First-principles data

When a (010)-oriented surface of Mn₂CoAl₂B₂ [Cmmm] (slab: large) is calculated with learned potential, on a structure that it relaxed and DFT didn't, the oxygen adsorption energy predicted by a machine-learning interatomic potential on a structure optimised by the potential rather than by DFT is -1.698 eV.
When the (010) surface of W2NiB2 [Immm] is calculated with learned potential, on a structure that it relaxed and DFT didn't, the oxygen adsorption energy predicted by a machine-learning interatomic potential on a structure optimised by the potential rather than by DFT is -0.713 eV.
When a (100)-oriented surface of PbSc₂Se₄ [Pnma] is calculated with learned potential, on a structure that it relaxed and DFT didn't, the oxygen adsorption energy predicted by a machine-learning interatomic potential on a structure optimised by the potential rather than by DFT is 1.29 eV, the sulfur adsorption energy predicted by a machine-learning interatomic potential on a structure optimised by the potential rather than by DFT is 0.25 eV and the ΔE_O* − ΔE_S* (ML potential, geometry relaxed by the same potential and not by DFT) is 1.042 eV.
We ran learned potential, on a structure that it relaxed and DFT didn't on the (10-10) surface of BaPt5 [P6/mmm] and found that its oxygen adsorption energy predicted by a machine-learning interatomic potential on a structure optimised by the potential rather than by DFT is 0.69 eV.
When a (001)-oriented surface of Mn₂RhSn₃ [Cmmm] (slab: large) is calculated with learned potential, on a structure that it relaxed and DFT didn't, the oxygen adsorption energy predicted by a machine-learning interatomic potential on a structure optimised by the potential rather than by DFT is -0.03 eV.
We ran learned potential, on a structure that it relaxed and DFT didn't on a (013)-oriented surface of Ir₂Si [Pnma] and found that its oxygen adsorption energy predicted by a machine-learning interatomic potential on a structure optimised by the potential rather than by DFT is -0.06 eV.
We ran learned potential, on a structure that it relaxed and DFT didn't on a (110)-oriented surface of half-Heusler LuPtSb [F4̄3m] (slab: large) and found that its oxygen adsorption energy predicted by a machine-learning interatomic potential on a structure optimised by the potential rather than by DFT is -0.94 eV.
We ran learned potential, on a structure that it relaxed and DFT didn't on a (101̄4)-oriented surface of ordered Ta₀.₅Nb₀.₅C [R3̄m] and found that its oxygen adsorption energy predicted by a machine-learning interatomic potential on a structure optimised by the potential rather than by DFT is -0.01 eV, its adsorption energy of OH predicted by a machine-learned interatomic potential on its own optimized structure, with no DFT optimization is -0.69 eV and its O adsorption energy minus OH adsorption energy from a machine-learned potential (geometry optimised with that potential, not DFT) is 0.68 eV.